First-principles data

compound & symmetry & theory & result \\
\hline
Bi1 Cr1 Se2 & R-3m, no. 166 & r2SCAN+rVV10 & field gradient Vzz (Bi) 57.2 ×10²¹ V/m²; field gradient's asymmetry (Bi) 0.00; quadrupole coupling size (Bi) 583 MHz; highest NQR line (Bi) 97.2 MHz; field gradient Vzz (Cr) 1.10 ×10²¹ V/m²; field gradient's asymmetry (Cr) 0.00 \\
Ag2 Ba1 Ga2 & P4/nmm, no. 129 & DFT (r2SCAN) & field gradient Vzz (Ba) 0.66 ×10²¹ V/m²; field gradient's asymmetry (Ba) 0.00; quadrupole coupling size (Ba) 3.75 MHz; highest NQR line (Ba) 1.87 MHz \\
Cd1 O8 P2 Pt1 & C2/m, no. 12 & DFT (r2SCAN) & field gradient Vzz (Cd) -11.9 ×10²¹ V/m²; field gradient's asymmetry (Cd) 0.86; field gradient Vzz (P) -3.11 ×10²¹ V/m²; field gradient's asymmetry (P) 0.15 \\
As1 Cu1 Se2 & Cm, no. 8 & r2SCAN+rVV10 & field gradient Vzz (Cu) 11.1 ×10²¹ V/m²; field gradient's asymmetry (Cu) 0.14; quadrupole coupling size (Cu) 59.0 MHz; highest NQR line (Cu) 29.6 MHz; field gradient Vzz (As) -16.7 ×10²¹ V/m²; field gradient's asymmetry (As) 0.07 \\
Ga3 Nb2 Ru1 & P6$_3$/mmc, no. 194 & DFT (r2SCAN) & field gradient Vzz (Nb) 1.12 ×10²¹ V/m²; field gradient's asymmetry (Nb) 0.00; quadrupole coupling size (Nb) 8.66 MHz; highest NQR line (Nb) 1.44 MHz; field gradient Vzz (Ru) -0.42 ×10²¹ V/m²; field gradient's asymmetry (Ru) 0.00 \\
Ag1 Pu2 Rb1 S4 & Cmcm, no. 63 & r2SCAN+rVV10 & field gradient Vzz (Rb) 1.12 ×10²¹ V/m²; field gradient's asymmetry (Rb) 0.94; quadrupole coupling size (Rb) 3.62 MHz; highest NQR line (Rb) 2.06 MHz; field gradient Vzz (Ag) -3.55 ×10²¹ V/m²; field gradient's asymmetry (Ag) 0.55 \\
Ca1 Mn1 O8 P2 & P-3, no. 147 & r2SCAN+U & field gradient Vzz (Ca) 0.54 ×10²¹ V/m²; field gradient's asymmetry (Ca) 0.00; quadrupole coupling size (Ca) 0.531 MHz; highest NQR line (Ca) 0.114 MHz; field gradient Vzz (Mn) -1.34 ×10²¹ V/m²; field gradient's asymmetry (Mn) 0.00 \\
Mo4Fe3 & P6/mmm & DFT (r2SCAN) & field gradient Vzz (Fe) 2.01 ×10²¹ V/m²; field gradient's asymmetry (Fe) 0.13 \\
Ba3 O9 Sc1 Sn2 & P-3m1, no. 164 & DFT (r2SCAN) & field gradient Vzz (Sc) -0.12 ×10²¹ V/m²; field gradient's asymmetry (Sc) 0.00; quadrupole coupling size (Sc) 0.662 MHz; highest NQR line (Sc) 0.142 MHz; field gradient Vzz (Sn) 0.56 ×10²¹ V/m²; field gradient's asymmetry (Sn) 0.00 \\
La2 Pt3 Si4 Ti1 & P-4m2, no. 115 & DFT (r2SCAN) & field gradient Vzz (La) 3.69 ×10²¹ V/m²; field gradient's asymmetry (La) 0.36; quadrupole coupling size (La) 18.4 MHz; highest NQR line (La) 3.88 MHz; field gradient Vzz (Ti) -0.24 ×10²¹ V/m²; field gradient's asymmetry (Ti) 0.00 \\
Ag1 La1 Y1 Zn1 & P4mm, no. 99 & DFT (r2SCAN) & field gradient Vzz (La) -5.83 ×10²¹ V/m²; field gradient's asymmetry (La) 0.00; quadrupole coupling size (La) 29.0 MHz; highest NQR line (La) 6.22 MHz; field gradient Vzz (Y) 2.40 ×10²¹ V/m²; field gradient's asymmetry (Y) 0.00 \\
Cr1 Hg1 Np1 O6 & C2/c, no. 15 & r2SCAN+U & field gradient Vzz (Cr) -5.96 ×10²¹ V/m²; field gradient's asymmetry (Cr) 0.32; quadrupole coupling size (Cr) 21.6 MHz; highest NQR line (Cr) 11.0 MHz \\
Gd2 Ir1 Mg1 O6 & P2$_1$/c, no. 14 & DFT (r2SCAN) & field gradient Vzz (Gd) -12.8 ×10²¹ V/m²; field gradient's asymmetry (Gd) 0.28; quadrupole coupling size (Gd) 393 MHz; highest NQR line (Gd) 199 MHz; field gradient Vzz (Mg) 0.75 ×10²¹ V/m²; field gradient's asymmetry (Mg) 0.40 \\
Cu4 Mg1 Ti1 Zn2 & P4/mmm, no. 123 & DFT (r2SCAN) & field gradient Vzz (Mg) 0.16 ×10²¹ V/m²; field gradient's asymmetry (Mg) 0.00; quadrupole coupling size (Mg) 0.775 MHz; highest NQR line (Mg) 0.233 MHz; field gradient Vzz (Ti) -1.16 ×10²¹ V/m²; field gradient's asymmetry (Ti) 0.00 \\
Ca3 Sn1 Te4 & P4/mmm, no. 123 & r2SCAN+rVV10 & field gradient Vzz (Sn) 5.15 ×10²¹ V/m²; field gradient's asymmetry (Sn) 0.00 \\
Ce1 Fe1 H5 & Immm, no. 71 & DFT (r2SCAN) & field gradient Vzz (Fe) 10.7 ×10²¹ V/m²; field gradient's asymmetry (Fe) 0.16 \\
MgCuAu4Al2 & R-3m & DFT (r2SCAN) & field gradient Vzz (Mg) -0.05 ×10²¹ V/m²; field gradient's asymmetry (Mg) 0.00; quadrupole coupling size (Mg) 0.256 MHz; highest NQR line (Mg) 0.077 MHz; field gradient Vzz (Cu) -0.26 ×10²¹ V/m²; field gradient's asymmetry (Cu) 0.00 \\
YMnGa2 & Cmcm & DFT (r2SCAN) & field gradient Vzz (Ga) 5.69 ×10²¹ V/m²; field gradient's asymmetry (Ga) 0.25; quadrupole coupling size (Ga) 23.5 MHz; highest NQR line (Ga) 11.9 MHz \\
As1 Sc2 Te1 & R-3m, no. 166 & DFT (r2SCAN) & field gradient Vzz (Sc) 0.19 ×10²¹ V/m²; field gradient's asymmetry (Sc) 0.00; quadrupole coupling size (Sc) 0.999 MHz; highest NQR line (Sc) 0.214 MHz; field gradient Vzz (As) 0.28 ×10²¹ V/m²; field gradient's asymmetry (As) 0.00 \\
Na3CuF7 & Cm & DFT (r2SCAN) & field gradient Vzz (Cu) -1.04 ×10²¹ V/m²; field gradient's asymmetry (Cu) 0.36; quadrupole coupling size (Cu) 5.53 MHz; highest NQR line (Cu) 2.83 MHz \\
BiMg2SbO6 & R3 & DFT (r2SCAN) & field gradient Vzz (Bi) 15.5 ×10²¹ V/m²; field gradient's asymmetry (Bi) 0.00; quadrupole coupling size (Bi) 158 MHz; highest NQR line (Bi) 26.4 MHz; field gradient Vzz (Sb) 1.89 ×10²¹ V/m²; field gradient's asymmetry (Sb) 0.00 \\
K2NpHfO6 & Fm-3m & r2SCAN+U & field gradient Vzz (K) 0.00 ×10²¹ V/m²; field gradient Vzz (Np) 0.00 ×10²¹ V/m²; field gradient Vzz (Hf) 0.00 ×10²¹ V/m²; field gradient Vzz (O) 3.08 ×10²¹ V/m²; field gradient's asymmetry (O) 0.00; quadrupole coupling size (O) 1.91 MHz \\
SrPa2Se6 & P-31m & r2SCAN+rVV10 & field gradient Vzz (Se) 1.60 ×10²¹ V/m²; field gradient's asymmetry (Se) 0.83 \\
Am1 O6 Ra2 Sc1 & Fm-3m, no. 225 & DFT (r2SCAN) & field gradient Vzz (Ra) 0.011 ×10²¹ V/m²; field gradient's asymmetry (Ra) 0.00; field gradient Vzz (Sc) 0.007 ×10²¹ V/m²; field gradient's asymmetry (Sc) 0.00; quadrupole coupling size (Sc) 0.037 MHz; highest NQR line (Sc) 0.008 MHz \\